Simulation summary

PBEsol gives a (11-20) slab of Zn4S3Te (space group P3m1) (9.8 Å film) a nearest-neighbor distance averaged over all atoms of 2.320 Å, a distance between the top and bottom atomic planes of the slab of 9.008 Å and a min. internuclear distance of 2.236 Å.
PBE gives the (010) surface of TiTaSi4 (space group Amm2) (5.3 Å film) a nearest-neighbor distance averaged over all atoms of 2.496 Å, a distance between the top and bottom atomic planes of the slab of 3.840 Å and a min. internuclear distance of 2.377 Å.
PBE predicts that a (110) slab of Zn2Mg3O5 (space group I4/mmm) (6.4 Å film) has a nearest-neighbor distance averaged over all atoms of 2.123 Å, a distance between the top and bottom atomic planes of the slab of 4.407 Å and a min. internuclear distance of 2.093 Å.
r2SCAN gives a (11-20) slab of V2CSi (space group R-3m) (8.6 Å film) a nearest-neighbor distance averaged over all atoms of 2.118 Å, a distance between the top and bottom atomic planes of the slab of 7.377 Å and a min. internuclear distance of 1.954 Å.
PBE+D3(BJ) predicts that a sheet of SnO2 (space group P-3m1) (2 layers) has a nearest-neighbor distance averaged over all atoms of 2.120 Å, a vertical height h between the lowest and highest atoms of 6.651 Å and a mean interlayer distance of 4.619 Å.
LDA gives a (010) slab of Sb4S3Te3 (space group C2/m) (8.1 Å film) a nearest-neighbor distance averaged over all atoms of 2.575 Å, a distance between the top and bottom atomic planes of the slab of 7.653 Å and a min. internuclear distance of 2.419 Å.
r2SCAN gives the (101) surface of Zr2Rh (space group I4/mcm) (6.3 Å film) a nearest-neighbor distance averaged over all atoms of 2.655 Å, a distance between the top and bottom atomic planes of the slab of 4.669 Å and a min. internuclear distance of 2.616 Å.
LDA predicts that a (010) slab of Al4TaTi (space group Amm2) (5.8 Å film) has a nearest-neighbor distance averaged over all atoms of 2.712 Å, a distance between the top and bottom atomic planes of the slab of 4.098 Å and a min. internuclear distance of 2.648 Å.